We ran r2SCAN on La3ScNi8 in R3m and found that its electrons per atom (filled shells, Ni 3d) is 8.8 and its band centre from the Fermi level (filled shells, Ni 3d) is -1.96 eV.
When AcPaHfS6 in P-31c is calculated with r2SCAN+rVV10, the electrons per atom (filled shells, Hf 5d) is 2.5, the electrons per atom (filled shells, S 3p) is 4.5 and the band centre from the valence band top (filled shells, S 3p) is -1.65 eV.
When Pb2TiO(SeO3)2ClF in P21 is calculated with r2SCAN, the electrons per atom (filled shells, Pb 6s) is 1.9, the band centre from the valence band top (filled shells, Pb 6s) is -5.33 eV, the electrons per atom (filled shells, Pb 6p) is 0.9, the band centre from the valence band top (filled shells, Pb 6p) is -2.82 eV, the electrons per atom (filled shells, Ti 3d) is 1.9 and the band centre from the valence band top (filled shells, Ti 3d) is -3.53 eV.
When C9H12N2O2S in P21 is calculated with r2SCAN+rVV10, the electrons per atom (filled shells, C 2p) is 2.9, the band centre from the valence band top (filled shells, C 2p) is -4.35 eV, the electrons per atom (filled shells, H 1s) is 0.7, the band centre from the valence band top (filled shells, H 1s) is -5.38 eV, the electrons per atom (filled shells, O 2p) is 4.8 and the band centre from the valence band top (filled shells, O 2p) is -3.62 eV.
When Al2O3 in P21/c is calculated with r2SCAN, the electrons per atom (filled shells, Al 3p) is 0.7, the band centre from the valence band top (filled shells, Al 3p) is -3.95 eV, the electrons per atom (filled shells, O 2p) is 5.2 and the band centre from the valence band top (filled shells, O 2p) is -2.85 eV.
When La4AuGeO in Cmcm, no. 63 is calculated with r2SCAN, the electrons per atom (filled shells, La 5d) is 2.0, the band centre from the Fermi level (filled shells, La 5d) is -2.04 eV, the electrons per atom (filled shells, La 4f) is 0.2, the band centre from the Fermi level (filled shells, La 4f) is -2.42 eV, the electrons per atom (filled shells, Au 5d) is 9.5 and the band centre from the Fermi level (filled shells, Au 5d) is -4.90 eV.
When C22H26CdN4O6 in C2, no. 5 is calculated with r2SCAN+rVV10, the electrons per atom (filled shells, N 2p) is 3.9, the band centre from the valence band top (filled shells, N 2p) is -4.90 eV, the electrons per atom (filled shells, H 1s) is 0.6, the band centre from the valence band top (filled shells, H 1s) is -5.45 eV, the electrons per atom (filled shells, Cd 4d) is 10 and the band centre from the valence band top (filled shells, Cd 4d) is -6.19 eV.
We ran r2SCAN+U on Sr3La2CoFe4O15 in R-3m, no. 166 and found that its electrons per atom (filled shells, La 5d) is 1.1, its band centre from the Fermi level (filled shells, La 5d) is -3.45 eV, its electrons per atom (filled shells, La 4f) is 0.2, its band centre from the Fermi level (filled shells, La 4f) is -2.51 eV, its electrons per atom (filled shells, Co 3d) is 6.9 and its band centre from the Fermi level (filled shells, Co 3d) is -4.01 eV.
We ran r2SCAN+rVV10 on La8Bi3As3 in C2, no. 5 and found that its electrons per atom (filled shells, La 5d) is 2.1, its electrons per atom (filled shells, La 4f) is 0.2, its band centre from the Fermi level (filled shells, La 4f) is -1.70 eV, its electrons per atom (filled shells, Bi 6s) is 1.5, its band centre from the Fermi level (filled shells, Bi 6s) is -10.88 eV and its electrons per atom (filled shells, Bi 6p) is 3.6.
When CaCu2AgAs2 in P-3m1, no. 164 is calculated with r2SCAN, the electrons per atom (filled shells, As 4p) is 4.4 and the band centre from the Fermi level (filled shells, As 4p) is -2.93 eV.
We ran r2SCAN on La6CrO12 in R-3, no. 148 and found that its electrons per atom (filled shells, O 2p) is 4.7 and its band centre from the valence band top (filled shells, O 2p) is -1.46 eV.
We ran r2SCAN on YbNi2H6 in P6/mmm and found that its electrons per atom (filled shells, H 1s) is 1.2 and its band centre from the Fermi level (filled shells, H 1s) is -5.97 eV.
We ran r2SCAN on MgAuAl in Pnma, no. 62 and found that its electrons per atom (filled shells, Au 5d) is 9.7, its band centre from the Fermi level (filled shells, Au 5d) is -5.80 eV, its electrons per atom (filled shells, Al 3p) is 2.8 and its band centre from the Fermi level (filled shells, Al 3p) is -3.61 eV.
When Rb2NaMgBr5 in Cmc2_1, no. 36 is calculated with r2SCAN+rVV10, the electrons per atom (filled shells, Rb 4p) is 6.0, the band centre from the valence band top (filled shells, Rb 4p) is -9.06 eV, the electrons per atom (filled shells, Br 4p) is 5.7 and the band centre from the valence band top (filled shells, Br 4p) is -1.11 eV.
When Sc2Pd2Al3 in C2/m is calculated with r2SCAN, the electrons per atom (filled shells, Sc 3d) is 1.7, the band centre from the Fermi level (filled shells, Sc 3d) is -1.91 eV, the electrons per atom (filled shells, Pd 4d) is 9.3, the band centre from the Fermi level (filled shells, Pd 4d) is -4.09 eV, the electrons per atom (filled shells, Al 3p) is 2.4 and the band centre from the Fermi level (filled shells, Al 3p) is -3.13 eV.
We ran r2SCAN+U on PbAcPuO6 in P-31c, no. 163 and found that its electrons per atom (filled shells, Ac 5f) is 0.4, its band centre from the valence band top (filled shells, Ac 5f) is -2.17 eV, its electrons per atom (filled shells, Pu 6d) is 1.6, its band centre from the valence band top (filled shells, Pu 6d) is -3.42 eV, its electrons per atom (filled shells, Pu 5f) is 4.7 and its band centre from the valence band top (filled shells, Pu 5f) is -2.06 eV.
We ran r2SCAN on Cu8Ge2As in Immm, no. 71 and found that its electrons per atom (filled shells, As 4s) is 1.8, its band centre from the Fermi level (filled shells, As 4s) is -11.85 eV, its electrons per atom (filled shells, As 4p) is 4.1 and its band centre from the Fermi level (filled shells, As 4p) is -4.73 eV.
When Mg6In2Sn in P4_2/mnm, no. 136 is calculated with r2SCAN, the electrons per atom (filled shells, In 5s) is 1.6, the band centre from the Fermi level (filled shells, In 5s) is -5.51 eV, the electrons per atom (filled shells, In 5p) is 3.2, the band centre from the Fermi level (filled shells, In 5p) is -2.75 eV, the electrons per atom (filled shells, Sn 5s) is 1.7 and the band centre from the Fermi level (filled shells, Sn 5s) is -7.13 eV.
We ran r2SCAN on V2RuN in P63/mmc and found that its electrons per atom (filled shells, V 3d) is 3.7, its band centre from the Fermi level (filled shells, V 3d) is -2.75 eV, its electrons per atom (filled shells, Ru 4d) is 7.2, its band centre from the Fermi level (filled shells, Ru 4d) is -2.74 eV, its electrons per atom (filled shells, N 2p) is 4.1 and its band centre from the Fermi level (filled shells, N 2p) is -6.68 eV.
When Ti3WRh2 in P4/mmm, no. 123 is calculated with r2SCAN, the electrons per atom (filled shells, Ti 3d) is 2.8, the band centre from the Fermi level (filled shells, Ti 3d) is -2.35 eV, the electrons per atom (filled shells, W 5d) is 5.2, the band centre from the Fermi level (filled shells, W 5d) is -2.02 eV, the electrons per atom (filled shells, Rh 4d) is 8.3 and the band centre from the Fermi level (filled shells, Rh 4d) is -3.46 eV.
We ran r2SCAN on BaPdIn2Ge in I4mm, no. 107 and found that its electrons per atom (filled shells, In 5p) is 2.1, its band centre from the Fermi level (filled shells, In 5p) is -3.11 eV, its electrons per atom (filled shells, Ge 4s) is 1.5, its band centre from the Fermi level (filled shells, Ge 4s) is -8.16 eV, its electrons per atom (filled shells, Ge 4p) is 3.1 and its band centre from the Fermi level (filled shells, Ge 4p) is -2.43 eV.
When TiCu5In2 in P4/mmm is calculated with r2SCAN, the electrons per atom (filled shells, Ti 3d) is 3.0, the band centre from the Fermi level (filled shells, Ti 3d) is -1.75 eV, the electrons per atom (filled shells, Cu 3d) is 9.7, the band centre from the Fermi level (filled shells, Cu 3d) is -3.32 eV, the electrons per atom (filled shells, In 5s) is 1.3 and the band centre from the Fermi level (filled shells, In 5s) is -6.68 eV.
When CuZnIn2 in Amm2, no. 38 is calculated with r2SCAN, the electrons per atom (filled shells, Cu 3d) is 9.7, the band centre from the Fermi level (filled shells, Cu 3d) is -3.35 eV, the electrons per atom (filled shells, Zn 3d) is 9.9, the band centre from the Fermi level (filled shells, Zn 3d) is -7.87 eV, the electrons per atom (filled shells, In 5s) is 1.4 and the band centre from the Fermi level (filled shells, In 5s) is -5.14 eV.
When SrPd2Al2 in I4/mmm is calculated with r2SCAN, the electrons per atom (filled shells, Pd 4d) is 9.4, the band centre from the Fermi level (filled shells, Pd 4d) is -3.61 eV, the electrons per atom (filled shells, Al 3p) is 2.2 and the band centre from the Fermi level (filled shells, Al 3p) is -3.18 eV.
When Tl3Np2VSe6 in C2/m, no. 12 is calculated with r2SCAN+rVV10, the electrons per atom (filled shells, V 3d) is 3.7, the band centre from the Fermi level (filled shells, V 3d) is -1.26 eV, the electrons per atom (filled shells, Se 4p) is 4.5 and the band centre from the Fermi level (filled shells, Se 4p) is -2.90 eV.
We ran r2SCAN on Sc2GeSi in P2_1/m, no. 11 and found that its electrons per atom (filled shells, Sc 3d) is 2.0, its band centre from the Fermi level (filled shells, Sc 3d) is -1.88 eV, its electrons per atom (filled shells, Ge 4s) is 1.4, its band centre from the Fermi level (filled shells, Ge 4s) is -9.19 eV, its electrons per atom (filled shells, Ge 4p) is 3.1 and its band centre from the Fermi level (filled shells, Ge 4p) is -3.29 eV.
When CsBiGeS4 in P2_1/c, no. 14 is calculated with r2SCAN+rVV10, the electrons per atom (filled shells, Cs 5p) is 6.0, the band centre from the valence band top (filled shells, Cs 5p) is -7.44 eV, the electrons per atom (filled shells, Bi 6s) is 2.0, the band centre from the valence band top (filled shells, Bi 6s) is -9.52 eV, the electrons per atom (filled shells, Bi 6p) is 2.1 and the electrons per atom (filled shells, Ge 4s) is 1.2.
When HfAgB in Cmcm is calculated with r2SCAN, the electrons per atom (filled shells, Hf 5d) is 3.1, the band centre from the Fermi level (filled shells, Hf 5d) is -2.91 eV, the electrons per atom (filled shells, Ag 4d) is 9.7, the band centre from the Fermi level (filled shells, Ag 4d) is -5.46 eV, the electrons per atom (filled shells, B 2p) is 2.6 and the band centre from the Fermi level (filled shells, B 2p) is -4.08 eV.
When CsYbAlSe3 in Cmcm, no. 63 is calculated with r2SCAN+rVV10, the electrons per atom (filled shells, Cs 5p) is 6.0, the band centre from the Fermi level (filled shells, Cs 5p) is -10.37 eV, the electrons per atom (filled shells, Yb 5d) is 1.6, the electrons per atom (filled shells, Yb 4f) is 13.7, the band centre from the Fermi level (filled shells, Yb 4f) is -0.16 eV and the electrons per atom (filled shells, Al 3p) is 1.7.
We ran r2SCAN on Fr2LiAl3F12 in R-3m and found that its electrons per atom (filled shells, Al 3p) is 0.5, its band centre from the valence band top (filled shells, Al 3p) is -3.55 eV, its electrons per atom (filled shells, F 2p) is 5.7 and its band centre from the valence band top (filled shells, F 2p) is -1.76 eV.
We ran r2SCAN on URh2Ge2 in P4/nmm, no. 129 and found that its electrons per atom (filled shells, Ge 4s) is 1.3, its band centre from the Fermi level (filled shells, Ge 4s) is -9.40 eV, its electrons per atom (filled shells, Ge 4p) is 2.6 and its band centre from the Fermi level (filled shells, Ge 4p) is -3.68 eV.
When MnScPaO6 in P312, no. 149 is calculated with r2SCAN+U, the electrons per atom (filled shells, Mn 3d) is 4.8, the band centre from the valence band top (filled shells, Mn 3d) is -3.78 eV, the electrons per atom (filled shells, Sc 3d) is 1.2, the band centre from the valence band top (filled shells, Sc 3d) is -2.68 eV, the electrons per atom (filled shells, Pa 6d) is 1.5 and the band centre from the valence band top (filled shells, Pa 6d) is -3.22 eV.